Formula; Symmetry; Case; Functional; Remark; Result
Al3 As4 In2 Sb1; Imm2, no. 44; -; r2SCAN; -; hole effective mass mh* harmonically averaged over directions 0.187 mₑ
Ti3Nb2Al2C3; R-3m; neutral N interstitial, 40-atom cell; r2SCAN+D3(BJ); -; average DOS within approximately ±0.4 eV of the Fermi level 0.370 states/eV per atom
Al3 Ga1 N3 Sb1; P3m1, no. 156; -; HSE06; doubtful: it includes the strain energy of another functional's geometry; formation energy from the elements -0.94 eV atom⁻¹
Be1 Te4 Zn3; P3m1, no. 156; Cl(Te) center (site 3 of 4), 1-in-16 replacement; mTASK; -; "total spin moment ms of the cell 1 Bohr magnetons; largest local magnetic moment (spin contribution) 0.132 Bohr magnetons"